Computed values

Calculations on the band of the umbrella of CH3 bonded to two Al (one mode per cell) at the reacting site after the step O-SiMe3* + Al2Me6 → O-Al2Me5* + SiMe4 (earlier: SiMe3(NMe2) binds at O-H and loses NMe2 as HNMe2) on α-cristobalite SiO2(101) surface with 4.9 single silanol groups per nm² (1.6 nm² surface cell) with rev-vdW-DF2 (remark: not checked against measurements; the product may have lower forms) yield an IR intensity per cell with the field normal to the surface of 0.4 km/mol.